Computed values

Task: estimate the r2SCAN+rVV10 result for RuSb2Te (space group Immm, No. 71).
Answer: interband ε2 (3 eV) 26 and interband ε2 (5 eV) 10

Task: estimate the DFT (r2SCAN) result for SrMgPd (space group Pnma, No. 62).
Answer: unscreened plasma energy of free electrons 3.98 eV, least unscreened plasma energy over polarisations 3.53 eV, lowest plasmon 6.98 eV, plasmonic quality −ε1/ε2 at 633 nm 0.73, sunlight absorbed by an opaque piece 35 % and daylight through a 10 nm film 38 %

Task: estimate the DFT (r2SCAN) result for Sc8Ta (space group I4/mmm, No. 139).
Answer: mean Bader charge (Sc) 0.51 e and mean Bader charge (Ta) -4.08 e

Task: estimate the DFT (r2SCAN) result for Ce3Cu4Sn4 (space group Immm).
Answer: electrons per atom (filled shells, Ce 5d) 2.3, band centre from the Fermi level (filled shells, Ce 5d) -2.21 eV, electrons per atom (filled shells, Ce 4f) 1.1, band centre from the Fermi level (filled shells, Ce 4f) -0.34 eV, electrons per atom (filled shells, Cu 3d) 9.7 and band centre from the Fermi level (filled shells, Cu 3d) -2.91 eV

Q: What does r2SCAN+rVV10 give for K2SiO2(OH)2·5H2O (space group P21, No. 4)?
A: The volume is 9.4 Å³ per atom.

Q: What does DFT (r2SCAN) give for CaPd2P (space group Cmcm, No. 63)?
A: The interband ε2 (0.5 eV) is 43, the interband ε2 (0.75 eV) is 26, the interband ε2 (1 eV) is 18, the interband ε2 (1.25 eV) is 18, the interband ε2 (1.5 eV) is 17 and the interband ε2 (2 eV) is 11.

Task: estimate the r2SCAN+rVV10 result for Rb2CePuSe4 (space group P2/m, No. 10).
Answer: volume 32.3 Å³ per atom

Task: estimate the r2SCAN+U result for Co3Mn3Ti2O16 (space group Cm).
Answer: elastic constant (C11) 294 GPa, elastic constant (C12) 97.6 GPa, elastic constant (C13) 96.8 GPa, elastic constant (C22) 301 GPa, elastic constant (C23) 95.8 GPa and elastic constant (C33) 217 GPa